Calculated properties

[HSE06] monoclinic HfO₂, molybdenum interstitial (Moᵢ), net spin 1 μB at charge +3 and 2 μB at charge +2, in a metastable form at charge +3: generalised configuration coordinate offset ΔQ between the +3 and +2 charge states = 1.99 amu^½ Å, maximum atomic displacement between charge states +3 and +2 = 0.10 Å